compound  symmetry  method  remark  net spin moment [μB/atom]
K24Ag7InF48  P-1, triclinic  r²SCAN  the magnetic order is undecided  0.07
CaGa2S4 (calcium thiogallate)  Imma, orthorhombic  r²SCAN  -  0.00
Y2W3Si4  Pnma, orthorhombic  r²SCAN  -  0.00
TlI7  P-1, triclinic  r2SCAN+rVV10  -  0.00
AgIn31S32  Cm, monoclinic  r²SCAN  -  0.00
NaTbO2  I41/amd  r²SCAN  4f moments left out  0.00
Ag12GaAl11Se12S12  P1, triclinic  r2SCANh  -  0.00
TiSe5  Cmcm, orthorhombic  r2SCAN+rVV10  -  0.00
Zn3CrN4  Pmn21, orthorhombic  r²SCAN  -  0.00
CuGaTeSe  I212121  r2SCAN+rVV10  -  0.00
Ni2Ga2Si  P-3m1, trigonal  r²SCAN  -  0.00
Sc2SiS  Cmcm, orthorhombic  r²SCAN  -  0.00
MnTa4C2S4  P2/m  r2SCAN+rVV10  -  0.00
TlBO3  R-3c, rhombohedral  r²SCAN  -  0.00
TaNb2VSe8  R3m, rhombohedral  r2SCAN+rVV10  the magnetic order is undecided  0.30
K3Mn2O8  R-3m, rhombohedral  r2SCAN+U  the magnetic order is undecided  0.08